DFT results

Crystal, Symmetry, System, Method, Remark, Result
Li6CuGa, P-6m2, -, PET-OMAD-S (machine-learned potential), -, VRH shear modulus G 9.32 GPa; Young's modulus E in the Hill approximation 24.80 GPa; elastic stiffness constant C11 35.08 GPa; elastic stiffness constant C12 24.53 GPa; elastic stiffness constant C13 9.50 GPa; elastic stiffness constant C33 63.21 GPa
In2AlSb3, P3m1, -, revPBE+D3(BJ), -, elastic stiffness constant C33 88.96 GPa; elastic stiffness constant C44 19.92 GPa; Poisson's ratio (Hill) 0.293; H_V (empirical estimate) 3.450 GPa; polycrystalline longitudinal sound velocity 3.839 km s⁻¹; v_t (polycrystal) 2.076 km s⁻¹
Ti3GeO8, Cm, -, rigid-ion Morse (force field), -, V/N 11.1 Å^3/atom
WReS6, P4/m, -, MACE-MPA-0 (machine-learned potential), without LO-TO splitting, ω_max(Γ) 339 1/cm
paraelectric LiNbO3, R-3c, at p = 6 GPa, DFT-LDA, doubtful, hole effective mass m_h* harmonically averaged over directions 0.838 m0
RbCuMnN2, P-4m2, at p = 3 GPa, PET-OMat-S (machine-learned potential), -, V/N 15.9 Å^3/atom
Sr2TiPbO6, P4/mmm, -, DFT (r2SCAN), -, calculated minimum direct band gap 1.091 eV
PbZrO2Se, P4/mmm, -, DFT (PBE), -, V/N 19.5 Å^3/atom